{"compound": "rhombohedral InGeTe2", "space_group": "No. 166", "method": "r2SCAN+rVV10", "magnetic moment [μB/atom]": 0.00}
{"compound": "tetragonal PbCeV2O8", "space_group": "No. 82", "method": "r2SCAN+U", "magnetic moment [μB/atom]": 0.00}
{"compound": "hexagonal Sc5MgIn3", "space_group": "No. 193", "method": "r2SCAN", "remark": "the magnetic order is undecided", "magnetic moment [μB/atom]": 0.00}
{"compound": "Cu2SnTe3", "space_group": "Cc", "method": "r2SCAN+rVV10", "magnetic moment [μB/atom]": 0.00}